At the SevenNet-l3i5 (machine-learned potential) level, orthorhombic LaBr2Cl in Cmcm (remark: doubtful: it relaxed to a cell whose proportions differ from the given one's by over 8%) shows a formation energy from the elements of -2.24 eV/atom. According to r²SCAN, hexagonal AgF2H in P63/mmc has a formation energy from the elements of -1.40 eV/atom. According to PBEsol, rhombohedral Bi2SeS in R3m has a formation energy from the elements of -0.20 eV/atom. At the HSE06 level, LuRhPtAu in Pmmm shows a formation energy from the elements of -0.92 eV/atom. According to PBEsol+D3(BJ), Mg5ZnSSe2Te3 in Pm (remark: doubtful: it includes the strain energy of another functional's geometry) has a formation energy from the elements of -0.88 eV/atom. According to PBEsol, rhombohedral SrNiZnGa in R3m has a formation energy from the elements of -0.31 eV/atom. At the vdW-DF3-opt2 level, MgZn3Te4 in P-43m shows a formation energy from the elements of -0.51 eV/atom. According to LDA, hexagonal Sc2SeS in P63/mmc has a formation energy from the elements of -2.03 eV/atom. At the PBEsol level, TiRuAl2 in F-43m shows a formation energy from the elements of -0.56 eV/atom. At the PBEsol level, K2Ca2BiAs in P4mm shows a formation energy from the elements of -0.77 eV/atom. At the PBEsol level, Rb2SrCdCl6 in Fm-3m shows a formation energy from the elements of -1.90 eV/atom. At the PBEsol level, monoclinic ZrGe2S2Se4 in C2 (remark: doubtful: it includes the strain energy of another functional's geometry) shows a formation energy from the elements of -0.52 eV/atom. According to SCAN+rVV10, rhombohedral Nb2CSe2 in R-3m has a formation energy from the elements of -0.88 eV/atom. According to PBEsol, Cd3Zn3Se2Te4 in Cm has a formation energy from the elements of -0.43 eV/atom. At the HSE06 level, cubic MgAl3O in Pm-3m shows a formation energy from the elements of -0.22 eV/atom. At the rVV10 level, Zr2PtS4Se2 in C2/m shows a formation energy from the elements of -1.17 eV/atom.